formula  symmetry  theory  result
IrWO6  P21/c  r2SCAN  mean Bader charge (Ir) 2.48 e; mean Bader charge (W) 3.16 e; mean Bader charge (O) -0.94 e
BiMoO$_4$F  C2/m  r2SCAN  mean Bader charge (Bi) 2.21 e; mean Bader charge (Mo) 2.75 e; mean Bader charge (O) -1.05 e; mean Bader charge (F) -0.75 e
LaNb$_6$Sn$_5$  R$\bar{3}$m  r2SCAN  mean Bader charge (La) 1.36 e; mean Bader charge (Nb) 0.46 e; mean Bader charge (Sn) -0.82 e
Sr$_2$MgPt$_3$Zn$_4$  P$\bar{4}$m2  r2SCAN  mean Bader charge (Sr) 1.40 e; mean Bader charge (Mg) 1.48 e; mean Bader charge (Pt) -1.45 e; mean Bader charge (Zn) 0.02 e
V$_2$NiSi$_2$  C2/m  r2SCAN  mean Bader charge (V) 1.01 e; mean Bader charge (Ni) -1.05 e; mean Bader charge (Si) -0.49 e
C$_{15}$H$_{14}$O$_2$S  P$\bar{1}$  r2SCAN+rVV10  mean Bader charge (C) 0.06 e; mean Bader charge (H) 0.09 e; mean Bader charge (O) -1.23 e; mean Bader charge (S) 0.22 e
LiCrUSe$_4$  Imma  r2SCAN  mean Bader charge (Li) 0.89 e; mean Bader charge (Cr) 1.28 e; mean Bader charge (U) 1.99 e; mean Bader charge (Se) -1.04 e
CaYRh6B4  Pmmm  r2SCAN  mean Bader charge (Ca) 1.37 e; mean Bader charge (Y) 1.64 e; mean Bader charge (Rh) -0.46 e; mean Bader charge (B) -0.06 e
Mg$_2$Pd$_6$Au  P4$_2$/mnm  r2SCAN  mean Bader charge (Mg) 1.62 e; mean Bader charge (Pd) -0.44 e; mean Bader charge (Au) -0.62 e
Na$_2$InNpSe$_4$  P2/m  r2SCAN+rVV10  mean Bader charge (Na) 0.85 e; mean Bader charge (In) 1.23 e; mean Bader charge (Np) 1.80 e; mean Bader charge (Se) -1.18 e
Sc3Te2S2  C2/m  r2SCAN  mean Bader charge (Sc) 1.71 e; mean Bader charge (Te) -1.11 e; mean Bader charge (S) -1.45 e
Ba$_2$H$_3$F  Pmc2$_1$  r2SCAN  mean Bader charge (Ba) 1.50 e; mean Bader charge (H) -0.71 e; mean Bader charge (F) -0.87 e
Cu$_8$Au$_4$In  Pmm2  r2SCAN  mean Bader charge (Cu) 0.19 e; mean Bader charge (Au) -0.49 e; mean Bader charge (In) 0.44 e
K2RuBr4Cl2  C2/m  r2SCAN+rVV10  mean Bader charge (K) 0.87 e; mean Bader charge (Ru) 1.22 e; mean Bader charge (Br) -0.49 e; mean Bader charge (Cl) -0.50 e
palladium diselenide (PdSe$_2$)  Pbcn  r2SCAN  mean Bader charge (Pd) 0.21 e; mean Bader charge (Se) -0.11 e
Sr$_2$Cu$_2$ThSe$_5$  C2/m  r2SCAN+rVV10  mean Bader charge (Sr) 1.53 e; mean Bader charge (Cu) 0.31 e; mean Bader charge (Th) 2.16 e; mean Bader charge (Se) -1.17 e